DFT results

When Ag substituting for Zr in rock-salt ZrC (space group Fm-3m) (1 in 16) is calculated with PBEsol, the substitutional energy is 7.0 eV. When Nb incorporated on the Hf sublattice (Nb$_{\mathrm{Hf}}$) in Hf2 Si2 Ta1 Zr1 (space group Fmm2) (1 in every 12 substituted) is calculated with PBEsol, the substitutional energy is 0.3 eV.